Relaxed structures from a DFT study of SiH2Cl2 adsorbed on Si-terminated NiSi2(111) precovered with 15.6 Ni per nm²

They can include metastable forms and reference structures, such as a clean host or a free molecule. Learned potentials proposed many of the starting structures, and made any amorphous part.

A slab (Cl2H2Ni54Si73), relaxed in rev-vdW-DF2 with the first 54 atoms held:
131
Lattice="11.5344 0 0 -5.7672 9.9891 0 0 0 30" pbc="T T F"
Si 0 2.22 6
Si 3.845 2.22 6
Si 7.69 2.22 6
Si -1.922 5.55 6
Si 1.922 5.55 6
Si 5.767 5.55 6
Si -3.845 8.879 6
Si 0 8.879 6
Si 3.845 8.879 6
Ni 1.922 1.11 6.785
Ni 5.767 1.11 6.785
Ni 9.612 1.11 6.785
Ni 0 4.44 6.785
Ni 3.845 4.44 6.785
Ni 7.69 4.44 6.785
Ni -1.922 7.769 6.785
Ni 1.922 7.769 6.785
Ni 5.767 7.769 6.785
Si 0 0 7.57
Si 3.845 0 7.57
Si 7.69 0 7.57
Si -1.922 3.33 7.57
Si 1.922 3.33 7.57
Si 5.767 3.33 7.57
Si -3.845 6.659 7.57
Si 0 6.659 7.57
Si 3.845 6.659 7.57
Si 1.922 1.11 9.139
Si 5.767 1.11 9.139
Si 9.612 1.11 9.139
Si 0 4.44 9.139
Si 3.845 4.44 9.139
Si 7.69 4.44 9.139
Si -1.922 7.769 9.139
Si 1.922 7.769 9.139
Si 5.767 7.769 9.139
Ni 0 0 9.924
Ni 3.845 0 9.924
Ni 7.69 0 9.924
Ni -1.922 3.33 9.924
Ni 1.922 3.33 9.924
Ni 5.767 3.33 9.924
Ni -3.845 6.659 9.924
Ni 0 6.659 9.924
Ni 3.845 6.659 9.924
Si 0 2.22 10.709
Si 3.845 2.22 10.709
Si 7.69 2.22 10.709
Si -1.922 5.55 10.709
Si 1.922 5.55 10.709
Si 5.767 5.55 10.709
Si -3.845 8.879 10.709
Si 0 8.879 10.709
Si 3.845 8.879 10.709
Si -1.907 3.321 12.283
Si 1.936 3.32 12.284
Si 5.784 3.324 12.297
Si 0.012 6.65 12.291
Si -3.831 6.654 12.283
Si 3.861 6.653 12.282
Si -5.753 9.983 12.283
Si -1.91 9.982 12.284
Si 1.937 9.983 12.282
Ni 0.014 2.215 13.043
Ni 3.851 2.207 13.046
Ni 7.717 2.206 13.046
Ni -1.919 5.536 13.04
Ni 1.945 5.537 13.037
Ni 5.784 5.558 13.046
Ni -3.829 8.872 13.043
Ni 0.013 8.879 13.037
Ni 3.857 8.872 13.036
Si 5.785 1.116 13.928
Si 0.009 4.449 13.914
Si 3.875 4.428 13.928
Si 7.689 4.424 13.935
Si -1.897 7.751 13.916
Si 1.924 7.755 13.909
Si 1.929 1.099 13.958
Si 9.636 1.098 13.96
Si 5.781 7.775 13.961
Si 3.843 2.203 15.398
Si 7.735 2.194 15.405
Si 0.013 2.27 15.372
Si -1.956 5.514 15.403
Si 1.977 5.519 15.386
Si 5.785 5.577 15.405
Si -3.782 8.842 15.373
Si 0.017 8.913 15.388
Si 3.819 8.851 15.359
Ni 1.894 7.728 16.149
Ni 1.905 1.08 16.219
Ni 5.793 1.142 16.172
Ni 9.683 1.07 16.228
Ni 3.907 4.415 16.173
Ni 7.656 4.397 16.181
Ni 0.017 4.501 16.154
Ni -1.844 7.722 16.156
Ni 5.782 7.817 16.229
Si 0.044 0.007 17.604
Ni 3.82 2.187 17.618
Ni 7.771 2.18 17.633
Ni 0.016 2.285 17.569
Ni -1.961 5.511 17.63
Ni 1.96 5.517 17.606
Ni 5.793 5.614 17.633
Ni -3.767 8.834 17.57
Ni 3.789 8.832 17.552
Ni 0.009 8.905 17.608
Si 5.791 3.325 18.023
Si 0.002 6.643 18.015
Si 3.862 6.645 18.219
Si 1.935 9.982 18.238
Si 3.854 0.003 18.257
Si 1.945 3.308 18.259
Si 9.633 3.281 18.324
Si 7.674 6.675 18.33
Ni 5.784 1.134 18.722
Ni 3.887 4.418 18.719
Ni 7.679 4.416 18.731
Ni 0.013 4.452 18.712
Ni 1.904 7.74 18.709
Ni -1.89 7.75 18.712
Ni 9.75 0.969 18.811
Ni 1.864 1.059 18.809
Ni 5.727 7.932 18.811
H 10.027 1.16 20.305
H 6.018 8.069 20.309
Si 5.087 9.579 20.282
Cl 1.131 0.628 20.974
Cl 4.064 8.994 22.001

A slab (Cl2H2Ni54Si73), relaxed in rev-vdW-DF2 with the first 54 atoms held:
131
Lattice="11.5344 0 0 -5.7672 9.9891 0 0 0 30" pbc="T T F"
Si 0 2.22 6
Si 3.845 2.22 6
Si 7.69 2.22 6
Si -1.922 5.55 6
Si 1.922 5.55 6
Si 5.767 5.55 6
Si -3.845 8.879 6
Si 0 8.879 6
Si 3.845 8.879 6
Ni 1.922 1.11 6.785
Ni 5.767 1.11 6.785
Ni 9.612 1.11 6.785
Ni 0 4.44 6.785
Ni 3.845 4.44 6.785
Ni 7.69 4.44 6.785
Ni -1.922 7.769 6.785
Ni 1.922 7.769 6.785
Ni 5.767 7.769 6.785
Si 0 0 7.57
Si 3.845 0 7.57
Si 7.69 0 7.57
Si -1.922 3.33 7.57
Si 1.922 3.33 7.57
Si 5.767 3.33 7.57
Si -3.845 6.659 7.57
Si 0 6.659 7.57
Si 3.845 6.659 7.57
Si 1.922 1.11 9.139
Si 5.767 1.11 9.139
Si 9.612 1.11 9.139
Si 0 4.44 9.139
Si 3.845 4.44 9.139
Si 7.69 4.44 9.139
Si -1.922 7.769 9.139
Si 1.922 7.769 9.139
Si 5.767 7.769 9.139
Ni 0 0 9.924
Ni 3.845 0 9.924
Ni 7.69 0 9.924
Ni -1.922 3.33 9.924
Ni 1.922 3.33 9.924
Ni 5.767 3.33 9.924
Ni -3.845 6.659 9.924
Ni 0 6.659 9.924
Ni 3.845 6.659 9.924
Si 0 2.22 10.709
Si 3.845 2.22 10.709
Si 7.69 2.22 10.709
Si -1.922 5.55 10.709
Si 1.922 5.55 10.709
Si 5.767 5.55 10.709
Si -3.845 8.879 10.709
Si 0 8.879 10.709
Si 3.845 8.879 10.709
Si -1.911 3.32 12.289
Si 1.938 3.32 12.289
Si 5.781 3.321 12.289
Si -3.832 6.652 12.283
Si 0.012 6.651 12.281
Si 3.859 6.651 12.283
Si -5.753 9.987 12.293
Si -1.909 9.985 12.279
Si 1.934 9.983 12.279
Ni 3.861 2.206 13.049
Ni 7.701 2.204 13.049
Ni -1.911 5.54 13.041
Ni 1.936 5.54 13.04
Ni 5.781 5.548 13.035
Ni -3.825 8.87 13.037
Ni 0.012 8.878 13.034
Ni 3.852 8.87 13.038
Ni 0.015 2.224 13.054
Si 1.931 1.103 13.934
Si 9.632 1.103 13.935
Si 3.872 4.427 13.919
Si 7.688 4.425 13.918
Si -1.906 7.758 13.937
Si 1.932 7.758 13.939
Si 5.78 7.768 13.919
Si 5.779 1.115 13.958
Si 0.012 4.44 13.961
Si 0.015 8.901 15.345
Si 0.016 2.236 15.421
Si 3.84 2.212 15.406
Si 7.722 2.207 15.406
Si -1.952 5.52 15.369
Si 1.979 5.517 15.369
Si 5.785 5.566 15.4
Si -3.823 8.863 15.378
Si 3.853 8.864 15.379
Ni 1.925 1.088 16.177
Ni 5.785 1.13 16.227
Ni 9.648 1.089 16.178
Ni 3.91 4.419 16.162
Ni 7.665 4.413 16.162
Ni 0.017 4.477 16.226
Ni -1.871 7.746 16.196
Ni 1.913 7.745 16.198
Ni 5.786 7.776 16.16
Ni 0.018 8.915 17.539
Ni 3.852 2.231 17.633
Ni 7.712 2.228 17.632
Ni -1.97 5.52 17.57
Ni 1.999 5.518 17.57
Ni 5.785 5.564 17.634
Si 0.017 6.618 17.582
Ni -3.82 8.851 17.589
Ni 3.852 8.853 17.589
Ni 0.019 2.299 17.655
Si 0.017 0.021 18.066
Si 3.844 0.011 18.052
Si 7.727 0.011 18.062
Si 5.783 3.303 18.181
Si 3.86 6.665 18.246
Si -1.886 3.349 18.299
Si 1.92 3.349 18.311
Si -3.826 6.666 18.265
Ni 1.929 1.101 18.717
Ni 9.639 1.104 18.716
Ni 3.871 4.437 18.735
Ni 7.695 4.435 18.734
Ni -1.833 7.768 18.724
Ni 1.866 7.767 18.726
Ni 5.782 7.801 18.718
Ni 5.782 1.057 18.87
Ni 0.014 4.599 18.866
Si 0.017 7.859 20.002
H -1.708 7.792 20.267
H 1.742 7.796 20.27
Cl 0.016 5.818 20.989
Cl 0.015 9.811 21.047

A slab (Cl2H2Ni54Si73), relaxed in rev-vdW-DF2 with the first 54 atoms held:
131
Lattice="11.5344 0 0 -5.7672 9.9891 0 0 0 30" pbc="T T F"
Si 0 2.22 6
Si 3.845 2.22 6
Si 7.69 2.22 6
Si -1.922 5.55 6
Si 1.922 5.55 6
Si 5.767 5.55 6
Si -3.845 8.879 6
Si 0 8.879 6
Si 3.845 8.879 6
Ni 1.922 1.11 6.785
Ni 5.767 1.11 6.785
Ni 9.612 1.11 6.785
Ni 0 4.44 6.785
Ni 3.845 4.44 6.785
Ni 7.69 4.44 6.785
Ni -1.922 7.769 6.785
Ni 1.922 7.769 6.785
Ni 5.767 7.769 6.785
Si 0 0 7.57
Si 3.845 0 7.57
Si 7.69 0 7.57
Si -1.922 3.33 7.57
Si 1.922 3.33 7.57
Si 5.767 3.33 7.57
Si -3.845 6.659 7.57
Si 0 6.659 7.57
Si 3.845 6.659 7.57
Si 1.922 1.11 9.139
Si 5.767 1.11 9.139
Si 9.612 1.11 9.139
Si 0 4.44 9.139
Si 3.845 4.44 9.139
Si 7.69 4.44 9.139
Si -1.922 7.769 9.139
Si 1.922 7.769 9.139
Si 5.767 7.769 9.139
Ni 0 0 9.924
Ni 3.845 0 9.924
Ni 7.69 0 9.924
Ni -1.922 3.33 9.924
Ni 1.922 3.33 9.924
Ni 5.767 3.33 9.924
Ni -3.845 6.659 9.924
Ni 0 6.659 9.924
Ni 3.845 6.659 9.924
Si 0 2.22 10.709
Si 3.845 2.22 10.709
Si 7.69 2.22 10.709
Si -1.922 5.55 10.709
Si 1.922 5.55 10.709
Si 5.767 5.55 10.709
Si -3.845 8.879 10.709
Si 0 8.879 10.709
Si 3.845 8.879 10.709
Si -1.911 3.32 12.288
Si 1.936 3.322 12.279
Si 5.783 3.321 12.284
Si -3.83 6.651 12.29
Si 0.012 6.653 12.279
Si 3.857 6.652 12.282
Si -5.754 9.982 12.291
Si -1.905 9.984 12.293
Si 1.936 9.983 12.284
Ni 0.016 2.215 13.043
Ni 3.86 2.223 13.043
Ni 7.699 2.209 13.041
Ni -1.906 5.541 13.042
Ni 1.933 5.541 13.035
Ni 5.779 5.538 13.04
Ni -3.831 8.871 13.044
Ni 0.023 8.869 13.043
Ni 3.855 8.873 13.041
Si 1.943 1.106 13.928
Si 5.777 1.101 13.93
Si 9.62 1.111 13.924
Si 0.006 4.428 13.95
Si 7.706 4.424 13.924
Si -1.901 7.765 13.928
Si 5.775 7.759 13.925
Si 3.861 4.436 13.959
Si 1.94 7.763 13.957
Si 1.924 5.534 15.341
Si 0.018 2.2 15.389
Si 3.869 2.224 15.395
Si 7.689 2.2 15.411
Si -1.916 5.547 15.388
Si 5.805 5.525 15.384
Si -3.834 8.868 15.396
Si 0.032 8.871 15.394
Si 3.857 8.899 15.384
Ni 1.958 1.103 16.17
Ni 5.774 1.091 16.174
Ni 9.621 1.124 16.166
Ni 0 4.416 16.215
Ni 7.724 4.406 16.166
Ni 3.862 4.452 16.229
Ni 1.963 7.743 16.227
Ni 5.766 7.747 16.163
Ni -1.889 7.769 16.169
Ni 1.904 5.519 17.518
Ni 0.003 2.204 17.605
Ni 3.884 2.245 17.616
Ni 7.682 2.197 17.644
Ni -1.92 5.532 17.604
Ni 5.81 5.505 17.598
Ni -3.842 8.861 17.614
Ni 0.058 8.873 17.615
Ni 3.844 8.912 17.599
Si 3.893 6.668 17.801
Si 1.934 3.304 18.032
Si 0.001 6.651 18.027
Si -1.903 9.98 18.116
Si -1.907 3.32 18.161
Si -3.829 6.651 18.215
Si -5.749 9.977 18.215
Si 5.764 3.335 18.289
Si 1.942 9.955 18.293
Ni 1.947 1.108 18.711
Ni 5.767 1.092 18.737
Ni 9.63 1.107 18.741
Ni 7.712 4.43 18.74
Ni 5.748 7.74 18.71
Ni -1.894 7.763 18.71
Ni 0.029 4.439 18.823
Ni 3.778 4.535 18.81
Ni 1.988 7.636 18.809
Si 2.616 5.929 20.227
H 3.494 4.384 20.307
H 1.728 7.462 20.309
Cl 0.817 4.892 20.961
Cl 3.643 6.519 21.955

A slab (Cl2H2Ni54Si73), relaxed in rev-vdW-DF2 with the first 54 atoms held:
131
Lattice="11.5344 0 0 -5.7672 9.9891 0 0 0 30" pbc="T T F"
Si 0 2.22 6
Si 3.845 2.22 6
Si 7.69 2.22 6
Si -1.922 5.55 6
Si 1.922 5.55 6
Si 5.767 5.55 6
Si -3.845 8.879 6
Si 0 8.879 6
Si 3.845 8.879 6
Ni 1.922 1.11 6.785
Ni 5.767 1.11 6.785
Ni 9.612 1.11 6.785
Ni 0 4.44 6.785
Ni 3.845 4.44 6.785
Ni 7.69 4.44 6.785
Ni -1.922 7.769 6.785
Ni 1.922 7.769 6.785
Ni 5.767 7.769 6.785
Si 0 0 7.57
Si 3.845 0 7.57
Si 7.69 0 7.57
Si -1.922 3.33 7.57
Si 1.922 3.33 7.57
Si 5.767 3.33 7.57
Si -3.845 6.659 7.57
Si 0 6.659 7.57
Si 3.845 6.659 7.57
Si 1.922 1.11 9.139
Si 5.767 1.11 9.139
Si 9.612 1.11 9.139
Si 0 4.44 9.139
Si 3.845 4.44 9.139
Si 7.69 4.44 9.139
Si -1.922 7.769 9.139
Si 1.922 7.769 9.139
Si 5.767 7.769 9.139
Ni 0 0 9.924
Ni 3.845 0 9.924
Ni 7.69 0 9.924
Ni -1.922 3.33 9.924
Ni 1.922 3.33 9.924
Ni 5.767 3.33 9.924
Ni -3.845 6.659 9.924
Ni 0 6.659 9.924
Ni 3.845 6.659 9.924
Si 0 2.22 10.709
Si 3.845 2.22 10.709
Si 7.69 2.22 10.709
Si -1.922 5.55 10.709
Si 1.922 5.55 10.709
Si 5.767 5.55 10.709
Si -3.845 8.879 10.709
Si 0 8.879 10.709
Si 3.845 8.879 10.709
Si -1.908 3.326 12.284
Si 1.933 3.326 12.284
Si 5.783 3.324 12.287
Si -3.83 6.649 12.287
Si 3.856 6.649 12.284
Si 0.011 6.651 12.28
Si -5.757 9.979 12.296
Si -1.91 9.979 12.282
Si 1.934 9.979 12.282
Ni 0.011 2.223 13.042
Ni 3.855 2.212 13.031
Ni 7.711 2.21 13.035
Ni -1.908 5.54 13.048
Ni 1.932 5.545 13.047
Ni 5.778 5.546 13.04
Ni -3.823 8.865 13.043
Ni 0.01 8.869 13.04
Ni 3.846 8.861 13.046
Si 1.929 1.099 13.917
Si 5.783 1.109 13.904
Si 9.63 1.09 13.921
Si 3.859 4.432 13.917
Si 7.695 4.43 13.921
Si 5.779 7.769 13.929
Si 0.015 4.444 13.965
Si -1.905 7.754 13.96
Si 1.925 7.761 13.968
Si 0.008 2.228 15.384
Si 3.84 2.197 15.372
Si 7.737 2.201 15.383
Si -1.934 5.519 15.388
Si 1.971 5.552 15.385
Si 5.775 5.571 15.397
Si 3.843 8.847 15.402
Si -3.811 8.862 15.396
Si 0.009 8.904 15.364
Ni 5.795 1.143 16.14
Ni 1.919 1.093 16.156
Ni 9.652 1.07 16.162
Ni 3.888 4.412 16.156
Ni 7.671 4.41 16.16
Ni 0.04 4.469 16.232
Ni -1.877 7.734 16.226
Ni 1.905 7.763 16.246
Ni 5.793 7.785 16.173
Ni 0.003 2.229 17.592
Ni 3.851 2.199 17.585
Ni 7.73 2.199 17.604
Ni -1.934 5.524 17.596
Ni 1.98 5.561 17.592
Ni 5.782 5.573 17.621
Ni 3.829 8.829 17.627
Ni -3.8 8.855 17.616
Ni -0.001 8.92 17.554
Si 0.006 6.657 17.858
Si 1.93 3.327 18.098
Si 5.793 3.327 18.067
Si -5.75 9.977 18.083
Si -1.901 3.32 18.228
Si -3.811 6.658 18.242
Si -1.916 9.982 18.207
Si 1.935 9.958 18.162
Si 3.863 6.649 18.299
Ni 1.923 1.11 18.706
Ni 5.783 1.118 18.688
Ni 9.638 1.087 18.713
Ni 3.869 4.407 18.704
Ni 7.698 4.426 18.714
Ni 5.794 7.782 18.735
Ni 0.016 4.452 18.798
Ni -1.857 7.751 18.831
Ni 1.861 7.712 18.89
H 1.833 8.638 20.082
Si 0.977 7.048 20.779
Cl 0.528 4.918 20.987
Cl -1.049 7.803 21.02
H 1.504 7.269 22.157
